Simulation summary

Q: What does DFT-r2SCAN give for the CuPt-ordered GaInSb2(11-20) surface (8.9 Å film)?
A: The surface formation energy is 0.45 J m-2.

Q: What does PET-OMat-S (machine-learned potential) give for the Pb2Mn2Ca(100) surface (space group I4/mmm) (9.0 Å film) (remark: not the ground state)?
A: The surface formation energy is 0.67 J m-2.

Task: estimate the MACE-MPA-0 (machine-learned potential) result for the (100) surface of YNbO4 (space group P21) (15.3 Å film).
Answer: surface formation energy 0.85 J m-2

Task: estimate the DFT-PBE result for the NiAs-type NiBi(10-10) surface (7.1 Å film) (remark: doubtful: it includes the strain energy of another functional's geometry).
Answer: surface formation energy 0.70 J m-2

Q: What does PET-OMat-S (machine-learned potential) give for the RhRu5(100) surface (space group C2/m) (13.1 Å film)?
A: The surface formation energy is 2.51 J m-2.

Task: estimate the DFT (LDA) result for the palladium monosilicide(110) surface (space group P4/nmm) (9.6 Å film) (remark: doubtful: it includes the strain energy of another functional's geometry).
Answer: surface formation energy 1.07 J m-2

Q: What does DFT-PBE give for the rock-salt scandium nitride(110) surface (12.8 Å film)?
A: The surface formation energy is 2.63 J m-2.

Q: What does SevenNet-l3i5 (machine-learned potential) give for the (11-20) surface of Ga2AsSb (space group P3m1) (8.4 Å film)?
A: The surface formation energy is 0.41 J m-2.

Task: estimate the DFT-PBEsol result for the MgKAs(11-20) surface (space group P63mc) (4.5 Å film).
Answer: surface formation energy 0.42 J m-2

Q: What does DFT-PBE give for the NiPd2IrGe2(100) surface (space group P4/nmm) (7.4 Å film) (remark: doubtful: it includes the strain energy of another functional's geometry)?
A: The surface formation energy is 1.30 J m-2.

Q: What does DFT-PBEsol give for the WTaSi4(010) surface (space group Cmmm) (4.0 Å film)?
A: The surface formation energy is 2.52 J m-2.

Task: estimate the WC result for the Al5Ag(100) surface (space group C2/m) (7.0 Å film) (remark: doubtful: it includes the strain energy of another functional's geometry).
Answer: surface formation energy 0.96 J m-2